DFT results

- Al3Cu3Pt4 in P3m1, trigonal, neutral V(Pt) (next to 4 Al and 4 Cu), 30-atom supercell, elemental reference states: HSE (remark: doubtful: it includes the strain energy of another functional's geometry) defect formation energy 1.78 eV
- CuF4Sr in I4/mcm, tetragonal, neutral V(F), 24-atom supercell, elemental reference states: GGA-PBEsol defect formation energy 3.54 eV
- NbTa5Ti2 in I4/mmm, tetragonal, neutral Ta(Ti), 32-atom supercell, elemental reference states: r²SCAN defect formation energy -0.22 eV
- Ge4La2Mn3Zn in P-4m2, tetragonal, neutral Ge(Mn) (site 3 of 3), 30-atom supercell, elemental reference states: PET-OMat-S (machine-learned potential) defect formation energy 0.82 eV
- Sc2Co2Si in C2/m, neutral Co vacancy, 35-atom cell, from the pure elements: AM05 (remark: doubtful: it includes the strain energy of another functional's geometry) defect formation energy 1.70 eV
- In5Ga3As4Sb4 in P1, neutral Sb vacancy (site 4 of 4), 32-atom cell, from the pure elements: GGA-PBEsol defect formation energy 1.80 eV
- CNSc4 in P2/m, monoclinic, neutral C(N), 24-atom supercell, elemental reference states: r²SCAN defect formation energy 2.49 eV
- BTe2Ti4 in I4/m, tetragonal, neutral Ti(Te), 28-atom supercell, elemental reference states: GGA-PBEsol defect formation energy 2.49 eV
- AlGa3Se4 in P6_3mc, hexagonal, neutral V(Se) (site 3 of 4), 48-atom supercell, elemental reference states: r2SCAN+D3(BJ)-ATM (remark: doubtful: it includes the strain energy of another functional's geometry) defect formation energy 3.24 eV
- Au2BiCu2Sn3 in P3m1, trigonal, neutral Cu(Au) (next to 3 Bi, 2 Cu and 3 Sn), 32-atom supercell, elemental reference states: GGA-PBEsol defect formation energy 0.41 eV
- La4O2Sn3Sr2 in I4/mmm, tetragonal, neutral H(i), 33-atom supercell, elemental reference states: PET-OMAD-S+D3(BJ) (machine-learned potential) defect formation energy -0.30 eV
- CCrN4Ti4 in C2/m, monoclinic, neutral C(N) (next to 2 Cr and 4 Ti), 30-atom supercell, elemental reference states: WC (remark: not the ground state; doubtful: it includes the strain energy of another functional's geometry) defect formation energy 2.02 eV
- Ga5HfIr in P4/mmm, tetragonal, neutral Hf(i), 28-atom supercell, elemental reference states: DFT-LDA (remark: doubtful: it includes the strain energy of another functional's geometry) defect formation energy -0.60 eV
- Al3As3In2Sb2 in Imm2, orthorhombic, neutral V(As) (site 1 of 3), 50-atom supercell, elemental reference states: GGA-PBEsol defect formation energy 2.50 eV
- Cd2STe in Pmn2_1, orthorhombic, neutral V(Cd) (next to 3 S and 1 Te), 32-atom supercell, elemental reference states: r2SCAN+rVV10 defect formation energy 3.45 eV
- CdHgTe2 in P3m1, trigonal, neutral V(Te) (site 2 of 6), 36-atom supercell, elemental reference states: r²SCAN defect formation energy 3.15 eV
- YZr11 in P6/mmm, hexagonal, neutral V(Zr) (next to 2 Y and 10 Zr), 36-site supercell, μ_Zr at the Zr-rich limit: OFR2 (remark: doubtful: it includes the strain energy of another functional's geometry) defect formation energy 2.38 eV
- Ta3W5 in Im-3m, cubic, neutral W(Ta), 32-site supercell, μ_W at the W-rich limit: GGA-PBEsol defect formation energy -0.23 eV
- Ge3SeSnTe3 in R3m, rhombohedral, neutral V(Ge) (site 3 of 3), 32-atom supercell, elemental reference states: GGA-PBEsol defect formation energy 0.38 eV
- SrCo2Zn3 in P6/mmm, neutral Co vacancy, 36-atom cell, from the pure elements: PET-OMat-S (machine-learned potential) defect formation energy 0.00 eV
- Mo3Se8W in Imm2, orthorhombic, neutral W(Mo) (site 1 of 2), 24-atom supercell, elemental reference states: r²SCAN (remark: doubtful: it includes the strain energy of another functional's geometry) defect formation energy 0.43 eV
- Cd4HgMg2Se7 in R3m, rhombohedral, neutral Hg(Mg) (site 2 of 2), 42-atom supercell, elemental reference states: DFT-LDA (remark: doubtful: it includes the strain energy of another functional's geometry) defect formation energy 2.07 eV
- MgHgSe2 in I-42d, neutral Hg-on-Mg antisite, 32-atom cell, from the pure elements: r2SCAN+rVV10+SOC (remark: doubtful: it includes the strain energy of another functional's geometry) defect formation energy 2.37 eV
- LaCoO3 in R-3c, neutral O vacancy, 40-atom cell, from the pure elements: GGA-PBEsol (remark: doubtful) defect formation energy 3.19 eV